DFT results

With DD-RSH-CAM with spin-orbit coupling, we obtain for Zn8In3Ga5O20 in P1, no. 1 a calculated excess of the least direct gap over the band gap by DD-RSH-CAM of 0.00 eV.
Calculations on alpha-magnesium pyrophosphate with DD-RSH-CAM yield a calculated excess of the least direct gap over the band gap by DD-RSH-CAM of 0.05 eV.
With DD-RSH-CAM, we obtain for beryllium aluminate in P-3m1, no. 164 a calculated excess of the least direct gap over the band gap by DD-RSH-CAM of 0.00 eV.
With DD-RSH-CAM with spin-orbit coupling, we obtain for MgZn2Te3 in I-4m2, no. 119 a calculated excess of the least direct gap over the band gap by DD-RSH-CAM of 0.00 eV.
With DD-RSH-CAM with spin-orbit coupling, we obtain for MgPdTeO6 in P312, no. 149 a calculated excess of the least direct gap over the band gap by DD-RSH-CAM of 0.28 eV.
With DD-RSH-CAM with spin-orbit coupling, we obtain for Li2Ba2AgAsTe2 in P6_3mc, no. 186 a calculated excess of the least direct gap over the band gap by DD-RSH-CAM of 0.22 eV.
Calculations on Zn3BeSe4 in P-43m, no. 215 with DD-RSH-CAM with spin-orbit coupling yield a calculated excess of the least direct gap over the band gap by DD-RSH-CAM of 0.00 eV.
With DD-RSH-CAM with spin-orbit coupling, we obtain for Rb6Mg5Br2Cl14 in I4mm, no. 107 a calculated excess of the least direct gap over the band gap by DD-RSH-CAM of 0.60 eV.
Calculations on PbAl2O4 in Cm with DD-RSH-CAM with spin-orbit coupling yield a calculated excess of the least direct gap over the band gap by DD-RSH-CAM of 0.19 eV.
With DD-RSH-CAM, we obtain for lithium metathioborate in I-42d, no. 122 a calculated excess of the least direct gap over the band gap by DD-RSH-CAM of 0.00 eV.
Calculations on TlOCN in Ima2 with DD-RSH-CAM with spin-orbit coupling yield a calculated excess of the least direct gap over the band gap by DD-RSH-CAM of 0.00 eV.
With DD-RSH-CAM with spin-orbit coupling, we obtain for LiBiSe2 in R-3m, no. 166 a calculated excess of the least direct gap over the band gap by DD-RSH-CAM of 0.00 eV.